Simulation summary

According to HSE06, a substitutional Au impurity (AuGe) in Ge (at the measured lattice, charge -2, spin 1/2, about Cs symmetry, nucleus: Ge with 4 Ge at 2.45 to 2.46 Å, 6.03 Å from the atom with the most spin, mean of 2 alike) (remark: sensitive to the k-mesh; the isotropic part lacks core polarization) has an isotropic ⁷³Ge hyperfine constant of -16.4 MHz and a ⁷³Ge axial hyperfine parameter b (defined by A∥ = a + 2b) of -1.96 MHz.

According to r²SCAN with semicore states, an O atom (bonded to 4 In at 2.11 to 2.32 Å) in amorphous InZnO_x (In/Zn = 2/1) (defect-free, quenched sample 6) (remark: such values missed their lab check; a learned potential made the glass) has a C_Q (e²qQ/h) of ¹⁷O of 2.74 MHz.

At the HSE06 level, interstitial Co in hexagonal La2O3 (space group P-3m1) (remark: a lower state may be missing; the carriers may be the host's own; a charge may not be stable; a further charge may be stable; this method missed its lab check) shows a most positive stable charge state of 5 e.

According to r2SCAN, a Zn atom (bonded to 4 O; 3.59 Å from the defect) at an O vacancy (charge +2; the missing O was bonded to 2 Ga and 1 Zn; nearest metals Ga at 1.8 Å, Zn at 2.5 Å, Ga at 2.6 Å, Ga at 2.7 Å and Ga at 3.4 Å) in amorphous GaZnO_x (Ga/Zn = 1/1) (remark: not checked against measurements; a learned potential made the glass; includes a lasting rearrangement of the glass; without the cell's charged background, about 0.2 eV higher per unit of positive charge; with the core hole its sign may differ) has an initial-state Zn 1s core-level binding energy shift relative to the Zn average in the defect-free film of 0.42 eV and an initial-state Zn 1s core-level shift (CLS) from the same atom's binding energy in the pristine structure of 0.04 eV.

According to rev-vdW-DF2, H2 adsorbed on C6H6-precovered Mo(321) with 1.8 C6H6 per nm² (1.67 nm² cell) (remark: it may split as it lands) has a closest H(ads)–Mo(surf) contact of 1.89 Å and an intra-adsorbate H–H bond length of 0.89 Å.

At the r2SCAN level, an Y–Na defect pair (YCa–NaCa) in fluorite CaF2 (in its lowest form at each charge) (remark: not checked against measurements) shows a relaxation volume ΔV_rel of the +1 charge state, Fermi energy at the valence band edge of 1.7 Å³ and a charge-state +1 relaxation volume, Fermi level pinned to the conduction band edge of 12.5 Å³.

At the HSE06 level, Ga on Al's site next to interstitial Cu in α-Al2O3 (space group R-3c) (charge 0, spin 1/2, about C3 symmetry) (remark: this charge is never the stable one) shows a total net spin on aluminum atoms of 0.01 electrons, a total net spin on copper atoms of 0.17 electrons, a total net spin on gallium atoms of 0.34 electrons and a total net spin on oxygen atoms of 0.48 electrons.

According to HISS, interstitial H near the interface of amorphous La2O3 on amorphous SiO2 (3.5 Å into the amorphous SiO2 from interface 2, bonded to 1 O at charge +1, bonded to 1 Si at charge -1) (remark: one site in one model; not converged with the cell's size; its depth differs with its charge; the same calculation in HSE06 missed its lab check) has an effective Hubbard correlation energy U of the defect at charge 0 of -4.20 eV.

According to PBE0-D3(BJ) on r²SCAN+rVV10 geometries, the reaction Ta-N + HCl → Ta-Cl + H-N of one molecule with one Ta-N bond in Ta3N5 glass (at one 2.06 Å bond picked as typical, with the attacked Ta bonded to 5 N, and the leaving N to 4 Ta at angles of 100°, 112° and 134° to the bond) (remark: a learned potential made the glass) has a computed gamma-point energy gap of the simulation cell before exposure to the molecule of 3.08 eV.

At the r2SCAN level, a single C atom inserted into amorphous Ti47N33O20 (in one cell, at the most stable site, with nearby atoms Ti 2.04, Ti 2.08, Ti 2.11, Ti 2.13, Ti 2.18, Ti 2.29 Å away) (remark: a most stable site has a host atom moved to another place, and a lower one may have been missed; a learned potential made the glass) shows a frequency of the lowest of three localized C vibrations with the host held fixed of 568 cm⁻¹, a middle of the three C normal-mode frequencies in a rigid host of 640 cm⁻¹ and a highest of the three C vibrational frequencies with host atoms fixed of 671 cm⁻¹.

According to r2SCAN, a freestanding 0.69 nm (100) film of NbAs (niobium arsenide) (space group I4_1md) (4 atomic layers, with 2.4 Cl atoms/nm² adsorbed in an ordered layer on the top face, 300 K, current along [010], by projection on atomic spheres) (remark: a slightly lower magnetic state may exist) has a G_ads/G_total (ballistic, adsorbed Cl) of 0.6 %, a layer-resolved ballistic conductance fraction (layer 1 from the top, mixed Nb–As plane) of 22.5 %, a layer-resolved ballistic conductance fraction (layer 2 from the top, mixed Nb–As plane) of 21.3 %, a layer-resolved ballistic conductance fraction (layer 3 from the top, mixed Nb–As plane) of 24.2 % and a layer-resolved ballistic conductance fraction (layer 4 from the top, mixed Nb–As plane) of 31.5 %.

At the r²SCAN-D4/SMD//B3LYP-D4 with no outer waters and a literature proton hydration energy level, the formation of [Zr(H3SiO4)(OH)2(H2O)3]⁺(aq) from [Zr(H3SiO4)(OH)(H2O)6]²⁺(aq) with release of H⁺ and 2 H2O into solution (ligand, in any protonation state: silicate) (remark: the same calculation in ωB97M-V/SMD missed its lab check; the method's mean absolute error on like measurements is 4.0 log units) shows an ionisation constant pKa at 25 °C of -5.0.